DFT results

| compound | space group | method | density of electronic states g(E) within roughly 0.2 eV on either side of the Fermi level [states/eV per atom] | Hill shear modulus [GPa] | Young's modulus (Voigt–Reuss–Hill average) [GPa] | ν (Hill average) | vL (polycrystal) [km/s] | polycrystalline transverse sound velocity [km/s] |
|---|---|---|---|---|---|---|---|---|
| Ti5Cd3 | Cmmm | DFT-HSE06 | 0.628 | 55.47 | 141.8 | 0.278 | 5.226 | 2.898 |